Calculated properties

Formula	Symmetry	Functional	Result
CoRhAl2	P4/mmm	r²SCAN	field gradient Vzz (Al) -0.66 ×10²¹ V/m²; field gradient's asymmetry (Al) 0.45; quadrupole coupling size (Al) 2.33 MHz; highest NQR line (Al) 0.675 MHz
YAu8Zn4	I4/mmm	r²SCAN	shear modulus 22.1 GPa; Young's modulus 62.2 GPa; Poisson ratio 0.41; density 14.2 g/cm³; hydrostatic bulk modulus 113 GPa; universal anisotropy index 1.4
Hf1 P2 Y1	R-3m	r²SCAN	interband ε2 (0.5 eV) 12; interband ε2 (0.75 eV) 9.2; interband ε2 (1 eV) 6.6; interband ε2 (1.25 eV) 5.1; interband ε2 (1.5 eV) 4.7; interband ε2 (2 eV) 6.2
HfNb2In	Imm2	r²SCAN	width of hyperbolic range 0.00 eV; mean interband ε2 from 800 to 2500 nm 41
Cu1 Pd2 Sr2	C2/c	r²SCAN	calculated band gap 0.00 eV
B1 La1 N1 Pd1	P4/nmm	r²SCAN	wavelength (dip in reflectance) 530 nm; reflectance (dip in reflectance) 22 %
Nb1 Pd12 Sn3	P4/mmm	r²SCAN	reflectance (450 nm) 60 %; reflectance (550 nm) 66 %; reflectance (633 nm) 65 %; reflectance (650 nm) 64 %
Fe1 Ga1 Mn1 Ta1	F-43m	r²SCAN	states at Fermi level with spin-orbit coupling 0.32 per eV per atom
Co1 Ga3 Sr1	P6_3/mmc	r²SCAN	mean Bader basin volume (Sr) 18.3 Å³; mean Bader basin volume (Co) 14.8 Å³; mean Bader basin volume (Ga) 20.8 Å³
Au4In	C2/m	r²SCAN	colour CIELAB (L*) 89; colour CIELAB (a*) -1; colour CIELAB (b*) 10; colour CIELAB (C*) 10
Al1 Ca1 Ge2	P-3m1	r²SCAN	electrons per atom (filled shells, Al 3p) 1.9; band centre from the Fermi level (filled shells, Al 3p) -5.09 eV; electrons per atom (filled shells, Ge 4s) 1.4; band centre from the Fermi level (filled shells, Ge 4s) -9.09 eV; electrons per atom (filled shells, Ge 4p) 3.3; band centre from the Fermi level (filled shells, Ge 4p) -3.27 eV
Hg1 S1 Tl2	R3m	r²SCAN+rVV10	nearest neighbours (Tl–S) 2.89 Å; nearest neighbours (Hg–Tl) 3.39 Å